First-principles data

TASK predicts that gallium on the arsenic site near the Al₂O₃/GaAs(001) interface (As-terminated GaAs) (1.5 Å into the GaAs from interface 2, the lower As-terminated (001) face of GaAs against Al2O3, at a site bonded to 1 Al + 1 As + 2 Ga) (remark: one site in one model; the same calculation in HSE06 missed its lab check) has a transition level above valence band of GaAs (-1/-2) of 0.83 eV.
r2SCAN predicts that a Ga vacancy near the interface of HfO2 on GaAs(110) (7.1 Å into the GaAs from interface 2, the lower (110) face of GaAs against HfO2, at a site bonded to 4 As) (remark: one site in one model; a metastable level in HSE06; the same calculation in HSE06 missed its lab check) has a transition level above valence band of GaAs (-1/-2) of 0.16 eV.